Q: What does PET-MAD-S 1.6 (machine-learned potential) give for Cu12Al3Ti in Fmm2, no. 42?
A: The volume per atom is 12.2 Å³/atom.

Task: estimate the DFT-PBEsol result for CoNi2Au6Ga6 in R3.
Answer: volume per atom 16.3 Å³/atom

Task: estimate the rMS-RPBEl result for Ag3InTiSe4 in P-43m.
Answer: volume per atom 28.9 Å³/atom

Task: estimate the PET-MAD-S 1.6 (machine-learned potential) result for Mg3Au2Zn4 in C2/m.
Answer: volume per atom 17.6 Å³/atom